Calculated properties

formula & symmetry & system & method & result \\
\hline
YAgS2 & P-421m & on the lattice of YAgSe2 & SCAN+rVV10 & computed minimum direct energy gap 1.588 eV \\
Cs2HgPo2 & C2/m & +1% uniaxial strain along [001] & HSE06 & computed minimum direct energy gap 1.834 eV \\
HgMg₂O₃ & R3̄m, No. 166 & - & HSE06 & computed minimum direct energy gap 3.370 eV; directionally averaged hole effective mass (harmonic mean) 1.117 m_0 \\
CsLiHgSe2 & I-4m2 & - & HSE06 & computed minimum direct energy gap 1.774 eV \\
Al₃PAs₂ & P3m1, No. 156 & +2% uniaxial strain along [1-100], other dimensions held & HSE06 & computed minimum direct energy gap 2.836 eV \\
gallium orthotantalate & Cmmm, No. 65 & +3% uniaxial strain along [100] & GW (G0W0@PBE) & computed minimum direct energy gap 3.309 eV \\
Pt₂Ti₂GeSi & R3m, No. 160 & -0.75% uniaxial strain along [0001] & r²SCAN & computed minimum direct energy gap 1.435 eV \\
RhAg₂RbF₆ & R3̄, No. 148 & +0.8% biaxial strain in the (11-20) plane & r2SCANh & computed minimum direct energy gap 3.420 eV \\
AlCsTe₂ & I4/mcm, No. 140 & - & HSE06 & computed minimum direct energy gap 2.961 eV \\
WCs₂O₂S₂ & C2/c, No. 15 & -2.25% biaxial strain in the (001) plane, other dimensions held & HSE06 & computed minimum direct energy gap 3.839 eV \\
TiSiC₂ & P3m1, No. 156 & at 6 GPa & DD-r2SCANH & computed minimum direct energy gap 1.528 eV \\
Cd₂Cs₂F₄BrCl & I4mm, No. 107 & - & WC & computed minimum direct energy gap 2.981 eV \\